We ran LC-ωPBE-D3(BJ)/SMD//B3LYP-D4 on the aqueous cleavage of the Ga-N bond of Ga(NH2)2(NH3)-NHGa(NH2)2(NH3) (a cluster model of GaN) by F⁻ (3 further explicit waters, etchant at 1 mol/L, a path on which the metal first binds the new group) (remark: this method missed its lab check; the change with temperature is unreliable; the metal has fewer neighbors than in many solids, so may react far more easily than its film; the metal may hold too few waters; ωB97M-V's barriers on metals are below measured ones; forms with a further bridge, which can be much lower, were left out) and found that its common logarithm of the transition-state theory (TST) rate per bond per second in 1 molar etchant at 80 °C is 3.9.